Compound; Symmetry; System; Theory; Remark; Result
F-doped amorphous In-Ga-O (one F_O, In:Ga = 1:2); -; at an O site originally bonded to Ga at 1.88 Å, Ga at 1.91 Å, Ga at 1.95 Å; r²SCAN; "a learned potential made the glass; not checked against measurements; one site in one model"; Fermi level, counted upwards from the conduction band minimum, at which the ion takes two electrons and parts into a neutral O vacancy and a distant ion (charge +1) 0.84 eV
interfacial Ni replacing Al in the CSL-matched interface of Al3Sc(111) with a two-layer graphene stack; -; one solute atom per 0.87 nm², matched at 3:16 surface cells, rotated by 30°, graphene strained by 1.8% and 1.8%; r2SCAN+rVV10; "the same calculation in r2SCAN missed its lab check; an idealized interface, with no sites tried inside the graphene"; "Rice-Wang ΔW_sep per solute, solute retained on the cleaved Al3Sc surface (< 0 embrittling) 0.04 eV; ΔW_sep (solute on the Al3Sc fracture surface) 0.01 J/m^2"
beta-Ga2O3; C2/m; Hf on Ga's site next to N on O's site, charge 0, on the O site with 4 Ga at 1.87 to 2.07 Å and the Ga site with 6 O at 1.94 to 2.07 Å, atom: Ga with 5 O at 1.93 to 2.26 Å and 1 N at 1.95 Å, 1.9 Å from the defect; PBEsol ΔSCF on r2SCAN geometries; such values missed their lab check, which had only other elements; "Ga 2p binding energy shift with respect to the corresponding site in the pristine bulk -0.29 eV; Ga 2p core-level binding energy shift relative to the average over Ga sites in the perfect crystal -0.36 eV"
In-Zn-O in the amorphous phase (In:Zn at. ratio 2:1); -; "In atom (neighbours O at 2.06, 2.12, 2.16, 2.29 and 2.38 Å; H at 1.87 Å; nearest metal In at 3.23 Å; 1.87 Å from the defect) at an O vacancy holding one H (charge +1; as H on metal; the missing O was bonded to 4 In; nearest metals In at 1.9 Å, In at 2.1 Å, In at 2.4 Å, In at 2.6 Å and In at 3.3 Å)"; r²SCAN; "such values missed their lab check, which had only other elements; a learned potential made the glass"; "C_Q (e²qQ/h) of ¹¹⁵In -216 MHz; EFG asymmetry parameter η 0.43"